single nickel adatom on copper (110) subjected to 1.5% in-plane biaxial compression / r2SCAN+rVV10 / distance to the nearest Cu atom (at its lowest site) 2.30 Å / height above the clean surface's outermost atom (at its lowest site) 1.05 Å / Bader charge (at its lowest site) -0.09 e / magnitude of its Hirshfeld spin moment (at its lowest site) 0.26 μB